DFT results

acetylacetone (enol) adsorbed on bare bixbyite In2O3(111), coverage 0.56 per nm², intact
functional: r2SCAN+rVV10
remark: at best metastable, as a reacted form is lower in r2SCAN+rVV10
shortest interfacial O-In bond, adsorbate O to substrate In: 2.18 angstrom
shortest interfacial C-O bond, adsorbate C to substrate O: 1.44 angstrom
largest change in carbon-oxygen bond length on adsorption: 0.152 angstrom
largest change in d(C–C) from the free to the adsorbed molecule: 0.120 angstrom

OH adsorbate on a clean InP(110) substrate, coverage 0.68 per nm², intact
functional: r2SCAN+rVV10
shortest interfacial O-In bond, adsorbate O to substrate In: 2.20 angstrom
largest change in oxygen-hydrogen bond length on adsorption: 0.000 angstrom

adsorbed O atom on the bare (110) surface of InAs, coverage 0.64 per nm²
functional: r2SCAN+rVV10
remark: a bond of the surface opens
shortest interfacial O-In bond, adsorbate O to substrate In: 2.03 angstrom
shortest interfacial O-As bond, adsorbate O to substrate As: 1.77 angstrom